First-principles data

At the HSE06 on r2SCAN geometries level, a Zn atom (bonded to 4 O; 3.21 Å from the defect) at interstitial H (charge -1; as H on metal; nearest metals Zn at 1.6 Å, Zn at 1.7 Å, Zn at 3.0 Å, Ga at 3.1 Å and Zn at 3.2 Å) in InGaZnO4 in the amorphous state (remark: such values missed their lab check; a learned potential made the glass; usually not the lowest form at this charge) shows a quadrupole coupling C_Q of ⁶⁷Zn of 22.3 MHz.
At the r2SCAN level, a Zn atom (bonded to 4 O; 2.55 Å from the defect) at interstitial H (charge +1; as a hydroxyl; nearest metals Zn at 2.5 Å, Zn at 2.5 Å, Zn at 2.5 Å, Zn at 2.6 Å and Zn at 2.7 Å) in indium zinc oxide (amorphous, 1 In per 5 Zn) (remark: such values missed their lab check; a learned potential made the glass) shows a quadrupole coupling C_Q of ⁶⁷Zn of 27.6 MHz and a field-gradient asymmetry η of 0.32.
At the LAK on r2SCAN geometries level, a Zn atom (bonded to 4 O; 2.48 Å from the defect) at interstitial H (charge -1; as a hydroxyl; nearest metals Zn at 2.4 Å, Zn at 2.5 Å, Zn at 2.5 Å, Ga at 2.7 Å and In at 2.8 Å) in amorphous phase of In-Ga-Zn-O with 5:1:6 cation stoichiometry (remark: such values missed their lab check; a learned potential made the glass; it may ionize in a larger cell; metals trap two of the electrons, and in HSE06 such forms are almost never as stable as charge +1; includes a lasting rearrangement of the glass) shows a quadrupole coupling C_Q of ⁶⁷Zn of 25.2 MHz.
At the LAK on r2SCAN geometries level, a Zn atom (with a share of the trapped electrons; neighbours O at 1.98, 1.98 and 2.29 Å; nearest metal Zn at 2.51 Å; 2.93 Å from the defect) at interstitial H (charge -1; as a hydroxyl; nearest metals Ga at 2.3 Å, Zn at 2.5 Å, Zn at 2.8 Å, Zn at 2.9 Å and Zn at 3.0 Å) in gallium zinc oxide (amorphous, 1 Ga per 1 Zn) (remark: such values missed their lab check; a learned potential made the glass; metals trap two of the electrons, and in HSE06 such forms are almost never as stable as charge +1; includes a lasting rearrangement of the glass) shows a quadrupole coupling C_Q of ⁶⁷Zn of 24.5 MHz and a field-gradient asymmetry η of 0.60.
At the r2SCAN level, a Zn atom (bonded to 4 O; 2.58 Å from the defect) at interstitial H (charge +1; as a hydroxyl; nearest metals Zn at 2.4 Å, Zn at 2.6 Å, Zn at 2.6 Å, Zn at 2.6 Å and Zn at 2.7 Å) in amorphous Ga-Zn oxide (Ga:Zn = 1:5) (remark: such values missed their lab check; a learned potential made the glass) shows a quadrupole coupling C_Q of ⁶⁷Zn of 19.5 MHz and a field-gradient asymmetry η of 0.41.
According to r2SCAN, a Zn atom (bonded to 5 O; 2.62 Å from the defect) at an O vacancy holding one H (charge -1; as H on metal; the missing O was bonded to 1 In, 1 Ga and 1 Zn; nearest metals In at 2.2 Å, In at 2.6 Å, Ga at 3.3 Å, Zn at 3.6 Å and Ga at 3.8 Å) in amorphous phase of In-Ga-Zn-O with 2:1:1 cation stoichiometry (remark: such values missed their lab check; a learned potential made the glass; it may ionize in a larger cell; metals trap two of the electrons, and in HSE06 such forms are almost never as stable as charge +1; includes a lasting rearrangement of the glass) has a quadrupole coupling C_Q of ⁶⁷Zn of 22.0 MHz and a field-gradient asymmetry η of 0.37.
According to r2SCAN, a Zn atom (bonded to 4 O; 2.48 Å from the defect) at interstitial H (charge -1; as H on metal; nearest metals Zn at 1.7 Å, In at 2.0 Å, Zn at 2.5 Å, Ga at 3.1 Å and Zn at 3.1 Å) in amorphous In-Ga-Zn oxide (In:Ga:Zn = 1:1:2) (remark: such values missed their lab check; a learned potential made the glass; usually not the lowest form at this charge) has a quadrupole coupling C_Q of ⁶⁷Zn of 23.9 MHz and a field-gradient asymmetry η of 0.28.
According to LAK on r2SCAN geometries, a Zn atom (neighbours O at 1.88, 1.94, 2.01 and 2.03 Å; nearest metal In at 2.92 Å; 2.66 Å from the defect) at interstitial H (charge +1; as a hydroxyl; nearest metals Ga at 2.3 Å, Ga at 2.4 Å, Ga at 2.6 Å, Zn at 2.7 Å and In at 2.7 Å) in amorphous phase of In-Ga-Zn-O with 2:2:1 cation stoichiometry (remark: such values missed their lab check; a learned potential made the glass) has a quadrupole coupling C_Q of ⁶⁷Zn of -26.3 MHz and a field-gradient asymmetry η of 0.37.
At the r2SCAN level, a Zn atom (bonded to 3 O; to 4 O without the defect; 1.82 Å from the defect) at an O vacancy (charge 0; the missing O was bonded to 4 Zn; nearest metals Zn at 1.7 Å, Zn at 1.8 Å, Zn at 2.0 Å, Zn at 2.1 Å and Zn at 2.8 Å) in amorphous phase of In-Ga-Zn-O with 1:1:4 cation stoichiometry (remark: such values missed their lab check; a learned potential made the glass) shows a quadrupole coupling C_Q of ⁶⁷Zn of 18.0 MHz and a field-gradient asymmetry η of 0.43.
At the LAK on r2SCAN geometries level, a Zn atom (bonded to 4 O at 1.96 to 2.10 Å) (the higher in coupling of 2 such) in indium zinc oxide (amorphous, 1 In per 3 Zn) (quenched structure 4, no defects) (remark: such values missed their lab check; a learned potential made the glass; the sign means little, as η is near 1) shows a quadrupole coupling C_Q of ⁶⁷Zn of 18.5 MHz.
At the r2SCAN with semicore states level, a Zn atom (bonded to 4 O at 1.97 to 2.05 Å) in indium zinc oxide (amorphous, 1 In per 1 Zn) (quenched structure 1, no defects) (remark: such values missed their lab check; a learned potential made the glass) shows a quadrupole coupling C_Q of ⁶⁷Zn of 31.4 MHz.
At the HSE06 on r2SCAN geometries level, a Zn atom (bonded to 5 O at 2.00 to 2.19 Å) in amorphous phase of In-Ga-Zn-O with 3:1:2 cation stoichiometry (quenched structure 4, no defects) (remark: such values missed their lab check; a learned potential made the glass) shows a quadrupole coupling C_Q of ⁶⁷Zn of 13.7 MHz.
According to r2SCAN, a Zn atom (with a share of the trapped electrons; neighbours O at 2.03, 2.03 and 2.04 Å; nearest metal Ga at 2.40 Å; 2.83 Å from the defect) at interstitial H (charge -1; as a hydroxyl; nearest metals Ga at 2.4 Å, Ga at 2.6 Å, Ga at 2.6 Å, Ga at 2.8 Å and Zn at 2.8 Å) in gallium zinc oxide (amorphous, 5 Ga per 1 Zn) (remark: such values missed their lab check; a learned potential made the glass; it may ionize in a larger cell; metals trap two of the electrons, and in HSE06 such forms are almost never as stable as charge +1; includes a lasting rearrangement of the glass) has a quadrupole coupling C_Q of ⁶⁷Zn of 17.5 MHz and a field-gradient asymmetry η of 0.68.
At the HSE06 on r2SCAN geometries level, a Zn atom (bonded to 4 O at 1.90 to 2.04 Å) (the lower in coupling of 2 such) in amorphous phase of In-Ga-Zn-O with 1:3:6 cation stoichiometry (quenched structure 1, no defects) (remark: such values missed their lab check; a learned potential made the glass) shows a quadrupole coupling C_Q of ⁶⁷Zn of 24.2 MHz.